Simulation summary

When solid Cr(C16H22Si2) (C16H22Si2 has SMILES C[Si](C)(c1ccccc1)[Si](C)(C)c1ccccc1) (molecular crystal, space group Pnma, 4 formula units per primitive cell) is calculated with r2SCAN+rVV10//rev-vdW-DF2 (remark: the same calculation in rev-vdW-DF2 missed its lab check on differences between like compounds; melting and decomposition are ignored; a very soft mode may overstate the entropy and pressure), the log₁₀(P$_{sat}$/Pa) at 25 °C is -4.7, the log₁₀(P$_{sat}$/Pa) at 100 °C is -0.4, the log₁₀(P$_{sat}$/Pa) at 150 °C is 1.6, the log₁₀(P$_{sat}$/Pa) at 200 °C is 3.2 and the equilibrium sublimation temperature at p = 1 Torr is 438 K.
We ran r²SCAN on Ga on Mg's site next to interstitial H in MgO in Fm-3m (charge -2, C3v symmetry) and found that its d(H–Ga) at the defect (78-atom host supercell, 1 k-point) is 1.693 angstrom and its net integrated spin magnetization is 0 μ_B.
We ran HSE06 on Mg on Al's site next to Mg on Al's site in α-Al2O3 in R-3c (charge -1, spin 1/2, about C1 symmetry, nucleus: O with 4 Al at 1.87 to 2.02 Å, 2.51 Å from the atom with the most spin) (remark: the sign means little, as η is near 1) and found that its C$_Q$(¹⁷O) is -0.93 MHz and its electric field gradient asymmetry parameter is 0.95.
We ran DD-r2SCAN on the N–C complex ($\mathrm{N_{i}}$–$\mathrm{C_{i}}$) in 4H-SiC in P6$_3$mc, hexagonal (in its lowest form at each charge) (remark: not checked against measurements) and found that its ΔV$_{rel}$ (q = +1, E$_F$ = E$_V$) is 18.5 Å3, its relaxation volume (charge state +1, electron reservoir at the CBM) is 19.0 Å3, its slope of defect formation energy vs. (001) biaxial tensile strain, charge state +1, Fermi level at VBM is -753 meV/%, its lowest slope of formation energy vs. tensile strain among defect orientations, uniaxial stress along [100], charge +1, Fermi level at the valence band maximum is -448 meV/% and its upper limit over orientations of the formation energy vs. tensile strain slope, uniaxial stress along [100], charge +1, Fermi energy at the valence band edge is -5 meV/%.
When a free-standing (111) slab of monoclinic (P21/c) HfO$_2$ with 6 cation layers (bare, doped with 2 Y for Hf and 1 O vacancy per 49 Å² cell, dopants in the second cation layer) is calculated with PBEsol on r2SCAN+rVV10 geometries (remark: the same calculation in r2SCAN+rVV10 missed its lab check), the Y seg. energy vs. mid-slab position (favourable when negative) is -0.553 eV per Y.
We ran PBE0-D3(BJ)/SMD//B3LYP-D4 on H$_3$O⁺-mediated Sn–O bond hydrolysis in Sn(OH)$_3$–OSn(OH)$_3$ (SnO$_2$ cluster model) in aqueous solution (6 further explicit waters, etchant at 1 mol/L, hydrolysis) (remark: this method missed its lab check; includes the metal's uptake of water; the metal may hold too few waters; forms with a further bridge, which can be much lower, were left out) and found that its Gibbs free energy of association of the separated reactants into the reactant complex at 25 °C is -105.1 kJ/mol, its Gibbs energy of the transition state relative to the separated reactants (Sn-O breaks and 2 H transfers, 25 °C) is -54.3 kJ/mol and its G$_{rel}$ of the product complex (25 °C, reference: infinitely separated reactants) is -81.0 kJ/mol.
When the elementary step *CH$_3$CH$_2$CH$_2$ → *CH$_3$CHCH$_2$ + *H over Sc/Si-terminated ScSi(010) (lattice parameters ordered c < a < b) is calculated with r2SCAN+rVV10//rev-vdW-DF2 (remark: not checked against measurements), the ΔE$_r$ (each adsorbed species calculated separately) is 0.48 eV.
We ran harmonic transition-state theory on optB88-vdW//rev-vdW-DF2 on the W(110) surface reaction step Al(CH$_3$)$_3$F(s) + WOF$_3$(s) → Al(CH$_3$)$_2$F(s) + WO(CH$_3$)F$_3$(s), with (s) denoting an adsorbed surface species (remark: the same calculation in rev-vdW-DF2 missed its lab check on barriers; a bond is so stretched that an adsorbate may be little more than its pieces; a lower path, on which other bonds change too, may exist; further bonds break past the saddle) and found that its common logarithm of the rate constant of the back reaction in s⁻¹ per site, at 300 °C and unit coverages is 0.6.
When a C atom (in C6H18N3Zr; bonded to 3 H and N; one of 6 alike) of the adsorbed product of the step Zr(NMe2)4 → Zr(NMe2)3* + NMe2* on clean TiN(100) slab (coverage 0.86 per nm²) is calculated with r2SCAN on r2SCAN+rVV10 geometries (remark: the program warned about the relaxation's electronic state; the product may have lower forms), the Q$_{Bader}$ of C (ground state) is 0.33 e and the max–min spread in initial-state C 1s chemical shifts among like atoms is 0.67 eV.
When a C interstitial defect ($\mathrm{C_{i}}$) in diamond cubic Si (charge +1, 1 unpaired electron) is calculated with HSE06 (partly with r2SCAN force constants) + T-matrix (remark: not checked against measurements; leaves out scattering by the defect's spin or reorientation; from a small supercell, whose images affect the defect strongly), the minimum resonant phonon-scattering frequency, sharp or broad, from the phase shifts δ(ω) is 2.6 THz.
When one impact of a neutral 50 eV Ar atom on chlorinated monoclinic HfO2(-111), with 2.3 terminal Cl and 6.9 bridging Cl per nm² (incident along the normal, aimed at a point 0.1 Å from the middle of the widest gap between the top atoms, on a line that passes 0.14 Å from O 0.6 Å below the top and 1.89 Å from Hf 0.1 Å below the top, slab at 0 K, depths below the host's highest atom, negative above it) is calculated with r2SCAN molecular dynamics (remark: one trajectory, not a mean), the distance between the projectile and the closest atom at time 0.8 fs is 3.69 angstrom, the distance between the projectile and the closest atom at time 5 fs is 3.25 angstrom, the distance between the projectile and the closest atom at time 9.2 fs is 2.90 angstrom, the distance between the projectile and the closest atom at time 13.4 fs is 2.59 angstrom, the distance between the projectile and the closest atom at time 17.7 fs is 2.34 angstrom and the distance between the projectile and the closest atom at time 22.2 fs is 2.22 angstrom.
We ran ωB97X-D3(BJ) on the transition state of the gas-phase abstraction Co(Me-amd)2 + CH3 → Co(CH3NC(CH2)NCH3)(Me-amd) + CH4 (quintet path; Me-amd: N,N'-dimethylacetamidinate) and found that its imaginary frequency magnitude is 1740 cm^-1, its total Hirshfeld charge of the reactant 1 fragment is -0.02 e and its total spin population on the atoms of the first reactant is 3.48.
We ran RPBE//r2SCAN+rVV10 on a neutral Pb atom on Ge's site in Ge(110)-Cl surface (1.36 nm² cell) (remark: r2SCAN+rVV10 missed its lab check; includes the strain of a crowded layer) and found that its E$_{seg}$ (layer 6 → top layer), negative if favorable is -0.14 eV, its segregation energy, 6th atomic layer → 2nd atomic layer (negative = favourable) is -0.19 eV, its segregation energy from the 6th to the 3rd atomic layer, negative if favorable is -0.09 eV and its ΔE$_{seg}$ (L6 → L4), <0 favourable is -0.06 eV.
We ran HSE06 on the F–C complex ($\mathrm{F_{O}}$–$\mathrm{C_{Si}}$) in α-quartz SiO$_2$ in P3$_2$21, trigonal (net spin 0 μB at charge +1 and 1 μB at charge 0, in a metastable form at charge 0) (remark: such values missed their lab check) and found that its structural relaxation energy of the q = +1 state from the atomic positions of the q = 0 state is 2.57 eV, its dimensionless Huang–Rhys coupling constant S for the defect relaxing in charge state +1 from its charge 0 geometry is 46, its ħω_eff, charge state q = +1, along the +1/0 configuration coordinate is 51 meV, its structural relaxation energy of the q = 0 state from the atomic positions of the q = +1 state is 1.99 eV, its dimensionless Huang–Rhys coupling constant S for the defect relaxing in charge state 0 from its charge +1 geometry is 32 and its ħω_eff, charge state q = 0, along the +1/0 configuration coordinate is 57 meV.
We ran r²SCAN on $\mathrm{Ge_{i}}$ diffusion in zircon-type HfSiO$_4$ (path: the lowest for long-range travel along one line, charge +4) (remark: depends on the cell's size; a rival form or path lies close; not checked against measurements) and found that its migration volume (positive if pressure raises the barrier) is -0.9 Å3, its biaxial strain sensitivity of the activation energy for migration, (001) plane, tension positive is 8 meV/%, its minimum strain derivative of the migration barrier over orientations, uniaxial stress along [100] (tensile strain positive) is -25 meV/% and its highest change in migration barrier per unit tensile strain over all orientations, uniaxial stress along [100] is 33 meV/%.
We ran r²SCAN on a single extra Co atom in B- and P-containing silicate glass (BPSG) with 3 B and 2 P per 14 Si (charge 0, mean over cells) (remark: the glass is a bond-switching model) and found that its Bader charge of Co in the initial state of the migration is 1.39 e, its total magnetic moment in the initial state of migration is 3 μ_B, its shortest interatomic distance to Co in the initial state of migration is 1.87 angstrom and its strain energy of the amorphous host at the initial state of the hop is 6.84 eV.
We ran r2SCAN on HSE06 geometries on the vacancy–Hf complex ($\mathrm{V_{Al}}$–$\mathrm{Hf_{Al}}$) in wurtzite AlN in P6$_3$mc, hexagonal (charge -1, spin 1/2, about C1 symmetry, nucleus: Al with 4 N at 1.87 to 1.90 Å, 1.87 Å from the atom with the most spin) (remark: the isotropic part lacks core polarization) and found that its a$_{iso}$(²⁷Al) is -29.4 MHz and its b(²⁷Al) = (A$_∥$ − A$_{iso}$)/2 is 0.80 MHz.
We ran r2SCAN+rVV10//rev-vdW-DF2 on the reaction Ir(EtCp)(chd)* + O* → Ir(EtCp)* + cyclo[CH(O)CHCH2CH2CHCH]* on Ir(100) (chd: 1,3-cyclohexadiene) (remark: this method puts whole depositions too far uphill; an adsorbed state has a lower form, perhaps behind a barrier) and found that its ΔE$_r$ (each adsorbed species calculated separately) is -4.21 eV.
When the Li–Fe complex ($\mathrm{Li_{Ga}}$–$\mathrm{Fe_{Ga}}$) in beta-Ga$_2$O$_3$ (charge +1, spin 3, on the Ga site with 4 O at a mean 1.84 Å and the Ga site with 6 O at a mean 2.00 Å, about C1 symmetry, nucleus: O with 1 Fe at 1.71 Å, 1 Li at 1.96 Å and 1 Ga at 2.04 Å, 1.71 Å from the atom with the most spin) is calculated with PBEsol on HSE06 geometries (remark: not a gapped ground state in this method), the ¹⁷O isotropic hyperfine coupling constant is -2.87 MHz, the axial component of the ¹⁷O hyperfine tensor, (A∥ − A$_{iso}$)/2 is 5.87 MHz, the C$_Q$(¹⁷O) is -4.06 MHz and the local spin population from Voronoi analysis is 0.299 electrons.
When a Ga atom (with a share of the trapped electrons; neighbours O at 1.91, 1.93 and 1.98 Å; nearest metal Zn at 2.46 Å; 1.99 Å from the defect) at an O vacancy holding one H (charge -1; as H on metal; the missing O was bonded to 1 In, 2 Ga and 1 Zn; nearest metals Zn at 1.6 Å, Ga at 2.0 Å, Ga at 2.1 Å, In at 2.5 Å and Ga at 2.9 Å) in amorphous In-Ga-Zn oxide (In:Ga:Zn = 2:3:1) is calculated with LAK on r2SCAN geometries (remark: such values missed their lab check; a learned potential made the glass; it may ionize in a larger cell; metals trap two of the electrons, and in HSE06 such forms are almost never as stable as charge +1), the nuclear quadrupole coupling constant C_Q of ⁷¹Ga is -28.4 MHz and the quadrupolar asymmetry parameter η$_Q$ is 0.36.
We ran rev-vdW-DF2//r2SCAN+rVV10 on initially bare Ru(10-10), after adsorbing 2.2 N per nm² (0.92 nm² cell) (remark: r2SCAN+rVV10 missed its lab check on level shifts; r2SCAN+rVV10's magnetism here may be an artefact) and found that its electron work function is 5.31 eV and its Δφ vs. the unmodified surface is 0.30 eV.
When acac release from adsorbed SiI$_2$OC(CH$_3$)(CHC(CH$_3$)(O)) to give adsorbed acac and adsorbed SiI$_2$ on Ni/Si-terminated NiSi(010) (axes b < a < c) (acac: acetylacetonate) is calculated with harmonic transition-state theory on RPBE//rev-vdW-DF2 (remark: the saddle has no imaginary mode on a rigid slab; the barrier may be too low, as DFT didn't follow the whole path; may include a sideways shift of the top layer, which this method favours), the log10 of the rate constant of the forward reaction in s⁻¹ at 200 °C is 0.8, the log10 of the rate constant of the forward reaction in s⁻¹ at 300 °C is 2.9, the log10 of the rate constant of the forward reaction in s⁻¹ at 400 °C is 4.4 and the common logarithm of the rate constant of the back reaction in s⁻¹ per site, at 300 °C and unit coverages is -1.3.
We ran r²SCAN on an Y atom inserted into amorphous Ti$_{47}$N$_{33}$O$_{20}$ (relaxed from the largest voids, mean over sites) (remark: not checked against measurements; a learned potential made the glass) and found that its E$_{sol}$ (ref. bulk Y) is -1.30 eV.
We ran optB86b-vdW on SnSe$_2$ with a parallel MgBr$_2$ layer on top in AbC CaB stacking (sites lettered from the bottom, anions in capitals, strained to a common lattice) (remark: not checked against measurements) and found that its potential step (top vacuum minus bottom vacuum) is 71.5 mV.